Calculated properties

crystal & system & functional & remark & reaction energy from the separated reactants to the adsorbed products [eV] & overall reaction energy, separated reactants to separated products [eV] \\
\hline
amorphous HfO2 with 6.7 OH per nm² & reaction O-[C3H9Si]* + Hf(OiPr)4 → O-Hf(OiPr)3* + [C3H9Si]OiPr (Hf(OiPr)4 = tetraisopropoxohafnium) at a full inhibitor layer of (dimethylamino)trimethylsilane (bound by SiMe3(NMe2) + H* → SiC3H9* + C2H7N; 2.5 per nm²), less one molecule per cell,, 1.19 nm² cell & optB88-vdW//r2SCAN+rVV10 & not checked against measurements; one patch of a glass that a learned potential made & -2.20 & -1.27 \\